Calculated properties

Be on Ga's site next to S on O's site in beta-Ga2O3 (space group C2/m) (charge 0, spin 1/2, on the Ga site with 4 O at a mean 1.84 Å and the O site with 3 Ga at a mean 1.91 Å, about Cs symmetry, nucleus: Be with 3 O at 1.61 to 1.62 Å and 1 S at 2.17 Å, part of the defect, 2.17 Å from the atom with the most spin) was studied in hybrid DFT (HSE06) (remark: this charge is never the stable one), where its A_iso(⁹Be) equals 1.71 MHz, its axial component b of the beryllium-9 hyperfine tensor (A∥ = A_iso + 2b) equals -0.64 MHz, its ⁹Be nuclear quadrupolar coupling constant C_Q equals 1.42 MHz, its nuclear quadrupole coupling asymmetry η equals 0.04, its atomic spin population (Voronoi partitioning) equals 0.006 electrons and its spin-up minus spin-down s occupation in the atom's PAW sphere equals -0.001 electrons. Be on Al's site next to C on N's site in wurtzite AlN (space group P63mc) (charge -1, spin 1/2, about C3v symmetry, nucleus: Be with 3 N at 1.77 Å, part of the defect, 2.2 Å from the atom with the most spin) was studied in hybrid DFT (HSE06), where its A_iso(⁹Be) equals -2.27 MHz, its axial component b of the beryllium-9 hyperfine tensor (A∥ = A_iso + 2b) equals -2.24 MHz, its ⁹Be nuclear quadrupolar coupling constant C_Q equals 1.35 MHz, its nuclear quadrupole coupling asymmetry η equals 0.00, its atomic spin population (Voronoi partitioning) equals 0.094 electrons and its spin-up minus spin-down s occupation in the atom's PAW sphere equals 0.002 electrons.